Simulation summary

Within TM, CsKCd$_2$P$_2$ in P$\bar{3}$m1 is found to have a directionally averaged hole effective mass (harmonic mean) of 0.119 mₑ.
Within PBEsol, LiLaAg2P2 in P-3m1 is found to have a Voigt–Reuss–Hill shear modulus of 37.42 GPa, a Hill Young's modulus E$_H$ of 98.35 GPa, a C11 of 185.1 GPa, a C12 of 59.26 GPa, a C13 of 43.69 GPa and a C33 of 140.1 GPa.
SnPbCd2SeTe3 in Pm was studied in BEEF-vdW, where its heat of formation equals -0.38 eV/atom.
rhombohedral Ge₄SSeTe₂ in #160 was studied in r²SCAN, where its theoretical minimum direct band gap equals 0.962 eV.
rock salt gallium telluride (applied [001]–[110] shear of +4.5%) was studied in HISS, where its average DOS within approximately ±0.2 eV of the Fermi level equals 0.372 states/eV per atom, its mean Fermi velocity ⟨v$_F$⟩ equals 11.83 10⁵ m/s, its strain energy equals -0.426 meV/atom and its τ$_{shear}$ equals 0.245 GPa.
NiAlGa in Amm2 was studied in HSE12s (remark: doubtful: the k-mesh, or the interpolation on it, may be too coarse), where its average DOS within approximately ±0.2 eV of the Fermi level equals 0.311 states/eV per atom.
AuC$_2$N$_3$ in Cmcm (under biaxial strain of -2.4% in the (001) plane) was studied in rev-vdW-DF2, where its theoretical minimum direct band gap equals 2.357 eV.
Mg$_3$Pt$_2$Au in P4/mmm (under biaxial strain of +1.5% in the (110) plane) was studied in PBEsol, where its cell volume per atom equals 16.2 Å^3/atom.
Lu$_4$N$_2$S$_2$Se in C2/m was studied in HSE06, where its cell volume per atom equals 20.6 Å^3/atom.
Ti$_2$ZnNi$_3$Al$_2$ in P$\bar{4}$m2 was studied in r²SCAN, where its heat of formation equals -0.55 eV/atom.
Sc2GaP in Cmcm (+1% biaxial strain in the (001) plane) was studied in r²SCAN, where its average DOS within approximately ±0.2 eV of the Fermi level equals 0.473 states/eV per atom, its strain energy equals 1.709 meV/atom and its mean in-plane normal stress in the tension-positive convention equals 1.445 GPa.
Within PBEsol, AgCuHgSiS4 in I-4 is found to have a K$_0$ of 77 GPa.